First-principles data

We ran DFT-PBE on monoclinic NbAlO4 and found that its shortest distance between two atoms is 1.801 Å. When a sheet of GeCrTe3 (R-3) (1 layer) is calculated with rev-vdW-DF2, the magnetic moment is 0.6 μB/atom. When CSi3 (P2/m, No. 10) is calculated with DFT-PBE, the density of states within about 0.4 eV of the Fermi level is 0.157 states/eV per atom. When a (100) film of HfO2 (thickness: approx. 9 Å) is calculated with HSE06@PBE, the calculated smallest direct gap is 4.953 eV. When a neutral Al-on-In antisite in InGaAlAs3 (P3m1) (24-atom cell, from the pure elements) is calculated with SevenNet-l3i5 (machine-learned potential), the formation energy is -0.7 eV. We ran DFT-PBE on the NiPtGe2 (100) surface (Pmn2_1, No. 31) (7.3-Å-thick slab) and found that its mean distance to the nearest neighbour is 2.412 Å, its distance between the film's outermost nuclei is 5.704 Å and its shortest distance between two atoms is 2.332 Å. We ran DFT-PBEsol on the point defect Ir(Al)^0 (next to 4 Ag and 8 Al) in Al9CuAgIr (P4mm, No. 99) (simulation box of 24 atoms) and found that its density of states within about 0.4 eV of the Fermi level is 0.346 states/eV per atom. When ZnMg3S4 (Pm-3m, No. 221) is calculated with SevenNet-l3i5 (machine-learned potential), the volume is 18 Å³/atom.